Calculated properties

Crystal	Space group	Theory	Result
Tb4CoCd	F-43m	r2SCAN	electrons outside the atoms per formula unit 0.10
Mg-Cu-Ga compound Mg2Cu4Ga3	Cmce, No. 64	r2SCAN	nearest neighbours (Cu–Ga) 2.44 Å; nearest neighbours (Mg–Cu) 2.78 Å
Ag2Cr3S8Sb	R-3m, No. 166	HSE06	theoretical least direct gap 0.39 eV; theoretical band gap with spin-orbit coupling 0.38 eV
Ag2HgAuF8 (silver mercury gold fluoride)	P-1, No. 2	r2SCAN	site moments (Ag) 0.31 μB